Calculated properties

transition-state theory on ωB97M-V//r2SCAN+rVV10 run on amorphous SiO2 with 4.1 OH per nm², reaction O-H* + SnCl4 → O-SnCl3* + HCl, 1.45 nm² cell, gas at 10 Pa (remark: r2SCAN+rVV10 missed its lab check on sticking probabilities; a lower path may exist; one patch of a glass that a learned potential made; the slab has a lower form) finished: log₁₀ of the net reaction rate per surface site (s⁻¹) at 150 °C, side reactions ignored = -1.7, log₁₀ of the net reaction rate per surface site (s⁻¹) at 250 °C, side reactions ignored = -1.5, log₁₀ of the net reaction rate per surface site (s⁻¹) at 350 °C, side reactions ignored = -1.3, log₁₀ of the net reaction rate per surface site (s⁻¹) at 450 °C, side reactions ignored = -1.2